First-principles data

When rutile GeO2 (P42/mnm) with a 4.17% Nb fraction on the Ge sublattice (1.5×10²¹ cm⁻³) (periodic dopants in the neutral charge state, lattice vectors of the r2SCAN-relaxed undoped host, spin-orbit effects omitted) is calculated with HSE06 on r2SCAN geometries (remark: not checked against measurements), the calculated centre of gravity of the majority-spin impurity band in the band gap above the top of the valence band is 2.53 eV, the calculated lower edge of the majority-spin in-gap impurity band relative to the VBM is 2.52 eV, the calculated energy above E_v of the top of the majority-spin impurity band in the band gap is 2.54 eV, the occupancy of the majority-spin in-gap impurity band is 100 %, the projection of the spin-up (majority) in-gap impurity band onto the Nb atom is 80 % and the weight of the majority-spin in-gap impurity band on the neighbors of Nb is 5 %.
We ran HSE06 on r2SCAN geometries on SiGe (F-43m) with Mn replacing 3.12% of the Ge atoms (7.3×10²⁰ cm⁻³) (ordered alloy, periodic dopants in charge state q = 0, undoped lattice parameters from r2SCAN, w/o SOC) (remark: not checked against measurements; the valence band edge is ill-defined) and found that its calculated centre of gravity of the majority-spin impurity band in the band gap above the top of the valence band is 0.50 eV, its calculated lower edge of the majority-spin in-gap impurity band relative to the VBM is 0.26 eV, its calculated energy above E_v of the top of the majority-spin impurity band in the band gap is 0.72 eV, its occupancy of the majority-spin in-gap impurity band is 0.0 %, its projection of the spin-up (majority) in-gap impurity band onto the Mn atom is 18 % and its weight of the majority-spin in-gap impurity band on the neighbors of Mn is 25 %.
When InGaZnO4 (R3m) doped with lead to 7.7×10²⁰ atoms/cm³ (6.25% of the gallium sites) (periodically doped crystal, Ga and Zn segregated by layer, neutral dopants, cell held at the pristine r2SCAN size and shape, no spin-orbit interaction) is calculated with TASK on r2SCAN geometries (remark: not checked against measurements), the calculated centre of gravity of the majority-spin impurity band in the band gap above the top of the valence band is 1.50 eV, the calculated lower edge of the majority-spin in-gap impurity band relative to the VBM is 1.36 eV, the calculated energy above E_v of the top of the majority-spin impurity band in the band gap is 1.53 eV, the occupancy of the majority-spin in-gap impurity band is 100 %, the projection of the spin-up (majority) in-gap impurity band onto the Pb atom is 35 % and the weight of the majority-spin in-gap impurity band on the neighbors of Pb is 49 %.